Calculated properties

We ran DFT-r2SCAN on rhombohedral CdIn4C4H10F12 (R3m) and found that its volume per atom is 11.9 A^3/atom.

We ran DFT-r2SCAN on Sr2LaGaS5 (P-1) and found that its volume per atom is 25.7 A^3/atom.